Calculated properties

When Ge2SiN4 (Cc) (-1.5% biaxial strain in the (001) plane, other dimensions held) is calculated with PET-OMat-S (machine-learned potential), the E_strained − E_unstrained is 7.978 meV per atom and the direction-averaged in-plane stress σip (positive for tension) is -8.005 GPa.
When ordered In₀.₂₅Sc₀.₂₅Al₀.₅N (P3m1) is calculated with r²SCAN, the hole effective mass (harmonic mean over directions) is 0.854 m_0.
When Li₂VTe₂ (P4̄m2) is calculated with GGA-PBEsol, the electronic density of states near the Fermi level (within about 0.2 eV) is 0.497 states/eV per atom, the near-EF spin polarization is 100 % and the highest spin moment of any atom is 3.279 μ_B.
We ran LDA on Al2Ga3N3Sb2 (R3m) (remark: doubtful) and found that its electronic density of states near the Fermi level (within about 0.2 eV) is 0.199 states/eV per atom.
When PdAuBi₈ (C222) (-3% biaxial (100) strain at constant perpendicular cell length) is calculated with PET-OMat-S (machine-learned potential), the E_strained − E_unstrained is 21.57 meV per atom and the direction-averaged in-plane stress σip (positive for tension) is -4.319 GPa.
When Ge₂Sb₂Te₅ (P1) (44% unlike-species pairs, P1 ordering) is calculated with PET-OMAD-S (machine-learned potential), the V/N is 29.7 Å^3/atom.
We ran HSE on CrPS3 (C2/m) and found that its highest spin moment of any atom is 2.901 μ_B.
When ordered Hg₀.₁₂₅Zn₀.₈₇₅Se₀.₁₂₅Te₀.₈₇₅ (Pm) (uniaxial strain ε = -2% along [001]) is calculated with Stillinger-Weber (force field), the E_strained − E_unstrained is 2.383 meV per atom and the σ (uniaxial, tension positive) is -1.341 GPa.